KMgH₉C₂O₁₀ (P1̄); DFT-r2SCAN (remark: has imaginary modes); lowest phonon frequency ω_min (imaginary shown as negative) -505 cm^-1; high-frequency edge of the phonon DOS 3573 cm^-1; ωLO,max at Γ 3573 cm^-1
Nb₂ZnSr₆O₁₂ (C2/m); DFT-r2SCAN (remark: has imaginary modes); lowest phonon frequency ω_min (imaginary shown as negative) -68 cm^-1; high-frequency edge of the phonon DOS 851 cm^-1
La3BiO6 (R-3); DFT-r2SCAN (remark: has imaginary modes); lowest phonon frequency ω_min (imaginary shown as negative) -35 cm^-1; high-frequency edge of the phonon DOS 545 cm^-1; ωLO,max at Γ 533 cm^-1
TcY₂Ba₃O₉ (P3̄m1); DFT-r2SCAN (remark: has imaginary modes); lowest phonon frequency ω_min (imaginary shown as negative) -471 cm^-1
ZnAlF5 (Immm); DFT-r2SCAN (remark: has imaginary modes); lowest phonon frequency ω_min (imaginary shown as negative) -50 cm^-1; high-frequency edge of the phonon DOS 817 cm^-1; ωLO,max at Γ 817 cm^-1
K2ZrSi3O9 (P63/m); DFT-r2SCAN (remark: has imaginary modes); lowest phonon frequency ω_min (imaginary shown as negative) -26 cm^-1; high-frequency edge of the phonon DOS 1156 cm^-1
HfLa₂N₂Se₂ (I4/mmm); DFT-r2SCAN (remark: has imaginary modes); lowest phonon frequency ω_min (imaginary shown as negative) -163 cm^-1; high-frequency edge of the phonon DOS 814 cm^-1; ωLO,max at Γ 625 cm^-1
TiHfMg₂N₄ (P2/m); DFT-r2SCAN (remark: has imaginary modes); lowest phonon frequency ω_min (imaginary shown as negative) -181 cm^-1; high-frequency edge of the phonon DOS 719 cm^-1
Na₄NiP₂O₇F₂ (Imma); r2SCAN+U (remark: has imaginary modes); lowest phonon frequency ω_min (imaginary shown as negative) -86 cm^-1; high-frequency edge of the phonon DOS 1216 cm^-1; ωLO,max at Γ 1213 cm^-1
SrAlIrO6 (P312); DFT-r2SCAN (remark: has imaginary modes); lowest phonon frequency ω_min (imaginary shown as negative) -91 cm^-1
AuLaS₂ (Pnnm); r2SCAN+rVV10 (remark: has imaginary modes); lowest phonon frequency ω_min (imaginary shown as negative) -18 cm^-1; high-frequency edge of the phonon DOS 342 cm^-1
V₂IrSrO₈ (P3̄m1); DFT-r2SCAN (remark: has imaginary modes); lowest phonon frequency ω_min (imaginary shown as negative) -84 cm^-1
TiHfSr₂O₆ (Fm3̄m); DFT-r2SCAN (remark: has imaginary modes); lowest phonon frequency ω_min (imaginary shown as negative) -132 cm^-1; high-frequency edge of the phonon DOS 861 cm^-1
TaO₅As (Pnma); DFT-r2SCAN (remark: has imaginary modes); lowest phonon frequency ω_min (imaginary shown as negative) -72 cm^-1; high-frequency edge of the phonon DOS 1082 cm^-1; ωLO,max at Γ 1082 cm^-1
W₃Te₄Se₂ (P6̄m2); r2SCAN+rVV10 (remark: has imaginary modes); lowest phonon frequency ω_min (imaginary shown as negative) -8 cm^-1; high-frequency edge of the phonon DOS 293 cm^-1; ωLO,max at Γ 293 cm^-1
Al₃LuPb₂O₈ (Pn3̄m); DFT-r2SCAN (remark: has imaginary modes); lowest phonon frequency ω_min (imaginary shown as negative) -97 cm^-1; high-frequency edge of the phonon DOS 1018 cm^-1